First-principles data

Formula & Symmetry & Method & Volume [Å³ per atom] \\
\hline
Cu$_{3}$AuCa$_{4}$ & Pmm2 & DFT-LDA & 22.0 \\
Hg$_{5}$Zn$_{3}$Se$_{4}$Te$_{4}$ & Cm & Stillinger-Weber (force field) & 28.7 \\